Fr4RbBr5 [Immm], (010) surface, film thickness 3.6 Å by HSE06 => calculated band-gap energy 4.87 eV
ScZr2Fe [Pnma], (110) surface, film thickness 7.7 Å by r2SCAN => work function 3.05 eV